Within r²SCAN, GaCo₂La₅ (I4/mcm, No. 140) is found to have a largest magnetic moment from the spin density integrated over an atomic sphere of 1.13 μ_B and a min E(other magnetic orders) − min E(altermagnetic orders) of -19 meV per magnetic atom.
Within r2SCAN+U, Li2BaMnV2O8 (P-3) is found to have a largest magnetic moment from the spin density integrated over an atomic sphere of 4.22 μ_B.
SnCoZr (P-62m, No. 189) was studied in r²SCAN, where its largest magnetic moment from the spin density integrated over an atomic sphere equals 1.33 μ_B, its mean spin splitting ⟨ΔE_s⟩ of the filled bands (topmost 1 eV) equals 0.009 eV, its avg. spin splitting (CBM to CBM + 1 eV) equals 0.012 eV, its maximal spin polarization P of the charge current equals 0.0 % and its min E(other magnetic orders) − min E(altermagnetic orders) equals 30 meV per magnetic atom.
Within r2SCAN+U+rVV10, Fe₂NaKBr₆ (C2/c, No. 15) is found to have a largest magnetic moment from the spin density integrated over an atomic sphere of 3.53 μ_B and a min E(other magnetic orders) − min E(altermagnetic orders) of -0.4 meV per magnetic atom.